DFT results

We ran r2SCAN+rVV10 on a 5-atom W cluster on fluorinated α-Al2O3(0001), with 15.3 bridging F per nm² (lowest heaped or upright form) (remark: the program warned about an electronic state) and found that its shortest intracluster W–W distance is 2.30 Å, its shortest interatomic distance to F in the surface is 2.36 Å, its total Bader charge of the cluster is 0.09 e, its m_s of the cluster (Hirshfeld, net) is 0.1 μ_B and its cluster–support adhesion energy, E_adh (gas-phase cluster fixed in the adsorbed geometry as reference, positive for binding) is 0.72 eV.